DFT results

CuHfRh (Cmcm) by r2SCAN → Vzz(Cu) 5.15 ×10²¹ V/m², EFG asymmetry (Cu) 0.02, magnitude of e²qQ/h at the Cu site 27.4 MHz, highest-frequency Cu NQR line 13.7 MHz
Co3SiU2 (P63/mmc) by r2SCAN → computed band gap in the presence of spin-orbit coupling 0.00 eV
CS3Sc8Te4 (R-3m) by HSE06 → computed energy gap 0.00 eV
As4Hg2SiSn (I-4) by r²SCAN+rVV10 → solar-weighted absorptance of an optically thick sample 57 %, visible light transmission (VLT) through a 10 nm film 32 %, width of the photon-energy range with hyperbolic dispersion 0.00 eV, mean ε2 over 800–2500 nm (interband only, no Drude term) 5.9
NiPd2Zn3 (P4/mmm) by r2SCAN → free-carrier plasma energy without interband screening 6.60 eV, smallest principal Drude plasma energy ħω_p 5.95 eV, lowest plasmon energy 11.80 eV, plasmonic FOM (−Re ε/Im ε) at 633 nm 0.56, solar-weighted absorptance of an optically thick sample 34 %, visible light transmission (VLT) through a 10 nm film 35 %
CsCa(N3)3·H2O (P-1) by r2SCAN → Vzz(Cs) 3.82 ×10²¹ V/m², EFG asymmetry (Cs) 0.54, magnitude of e²qQ/h at the Cs site 0.317 MHz, highest-frequency Cs NQR line 0.066 MHz, Vzz(Ca) 1.13 ×10²¹ V/m², EFG asymmetry (Ca) 0.65
PdAuZn (I4mm) by r2SCAN → nearest-neighbour Pd–Zn distance 2.58 angstrom, nearest-neighbour Au–Zn distance 2.70 angstrom
F6In2MnZn (Fm-3m) by r²SCAN+U → stiffness matrix element C11 122 GPa, stiffness matrix element C12 58.0 GPa, stiffness matrix element C44 17.1 GPa
BrH2K3 (P-3m1) by r²SCAN+rVV10 shifted to the HSE06 gap → direct-transition absorption onset at α = 1 × 10⁴ cm⁻¹ 4.86 eV, computed absorption threshold measured from the band-gap energy 0.08 eV, direct-transition absorption onset at α = 10 × 10⁴ cm⁻¹ 4.94 eV, α at 589 nm (direct transitions only) 0.00 per μm, theoretical maximum power conversion efficiency of a 0.5 μm thick solar cell from direct absorption 0.0 %
Nb3W3Mo2 (Immm) by r2SCAN → width of the photon-energy range with hyperbolic dispersion 0.00 eV, mean ε2 over 800–2500 nm (interband only, no Drude term) 34
B2LuO6Sc (R-3) by r2SCAN → formation enthalpy -3.30 eV per atom
Ir3PtSi4Zr2 (P-4m2) by r2SCAN → mean atoms-in-molecules (AIM) basin volume for Zr 14.1 Å3, mean atoms-in-molecules (AIM) basin volume for Ir 24.0 Å3, mean atoms-in-molecules (AIM) basin volume for Pt 20.3 Å3, mean atoms-in-molecules (AIM) basin volume for Si 9.3 Å3
AgBiSe2 (P-3m1) by r²SCAN+rVV10 shifted to the HSE06 gap → refractive index in the long-wavelength limit 4.14, high-frequency dielectric constant ε∞ 17.1, index of refraction at 589 nm 5.50, long-wavelength refractive-index anisotropy 0.007, Δn(589 nm) 0.554, direct-transition absorption onset at α = 1 × 10⁴ cm⁻¹ 1.39 eV
K2SeTe2Ti (P-1) by r²SCAN+rVV10 → computed direct band gap with SOC 0.98 eV
FeMg2O6Sb (P21/m), 121Sb Mössbauer parameters by r2SCAN → isomer shift (IS) at the Sb site relative to InSb 7.93 mm/s, quadrupolar coupling constant at the Sb nucleus -7.23 mm/s, Vzz(Sb) 16.5 ×10²¹ V/m², EFG asymmetry (Sb) 0.25
Br7Cs2Cu (I4/mmm) by r²SCAN+rVV10 → valence-band separation Ev1 − Ev2 0.00 eV